Computed values

r2SCAN meta-GGA gives Mo on In's site in wurtzite InN (P63mc) (charge +3) a distance from Mo to N (the nearest N) of 1.88 Å, a stretching force constant between Mo and N (the nearest N) of 16.7 eV/Å², a distance from Mo to N (the 2nd to 4th nearest N) of 1.89 Å and a stretching force constant between Mo and N (the 2nd to 4th nearest N) of 15.8 eV/Å².